Y3ZrTiSn3 (P-6c2), (0001) surface by r2SCAN (remark: on (0001), C next to Zr, H to Y and Zr) -> r2SCAN dissociative adsorption energy of CH4 (adjacent fragments) -0.76 eV
(010) CoAu4Al4 surface (No. 65), non-spin-polarized by r2SCAN -> work function 4.90 eV
(001) ZrGeSb surface (No. 129) by PBEsol -> E_surf 0.99 J/m2
LiYTe5 (No. 63), compare: mixture by LDA -> volume V calculated within the local density approximation (LDA) 32.88 A^3/atom, LDA formation energy -0.691 eV/atom
Zn3V2O8 (P21/c) by r2SCAN -> mean atomic volume 13.3 A^3/atom
LaVC2 (No. 62) by r2SCAN -> crystallographic density D_x 6.34 g/cm3, decomposition energy (negative if stable) 152 meV/atom, E_coh 6.27 eV/atom, electronic density of states at the Fermi level N(E_F) 0.08 per eV per atom
Y2RhCuAs2 (Pmmn), (120) surface by r2SCAN -> work function 3.69 eV
silicon ditelluride (No. 137) by HSE06+D3 -> mean atomic volume 29.7 A^3/atom
Ce7Ni2O16 (I41/amd) by r2SCAN+U -> total magnetic moment per atom 0.00 Bohr magnetons per atom
Bi4Sc4TiSn3O24 (No. 35) by r2SCAN+rVV10 -> mean atomic volume 12.4 A^3/atom
(213) PtZn3 surface (No. 139) by r2SCAN -> E_surf 1.29 J/m2
KLaTi2Bi2O2 (P4/nmm) by r2SCAN+rVV10 -> modulus of rigidity (G) 29 GPa, Young's modulus (Y) 72 GPa
LaScW2N6 (No. 15) by HSE06 -> total magnetic moment per atom 0.00 Bohr magnetons per atom
ReSb5O12(SO4)4 (No. 2) by r2SCAN+rVV10 -> formation energy per atom -1.40 eV/atom
KHf8B18 (No. 191) by r2SCAN -> total magnetic moment per atom 0.00 Bohr magnetons per atom
Ta12Nb12In7C12 (No. 187) by r2SCAN -> total magnetic moment per atom 0.00 Bohr magnetons per atom
NiSnGe2As4 (No. 121) by HSE06+D3 -> formation energy per atom -0.03 eV/atom
ScCu2As2 (P-3m1) by r2SCAN+rVV10 -> total magnetic moment per atom 0.00 Bohr magnetons per atom
ZnGa2S4 (I-42m) by r2SCAN -> total magnetic moment per atom 0.00 Bohr magnetons per atom
Ti13C12 (R-3) by r2SCAN -> mean atomic volume 10.6 A^3/atom
Sc6Ta2C7 (Fm-3m) by LDA -> calculated electronic band gap 0.00 eV
Bi3Ge5BPoO18 (No. 1) by r2SCANh -> calculated E_g^dir 4.08 eV, crystallographic density D_x 6.33 g/cm3, decomposition energy (negative if stable) 50 meV/atom
(0001) LaIrIn surface (No. 194) by r2SCAN -> r2SCAN energy change on adsorption of CH4 without dissociation -0.10 eV
iron rhodium (No. 129) by r2SCAN -> formation energy per atom -0.20 eV/atom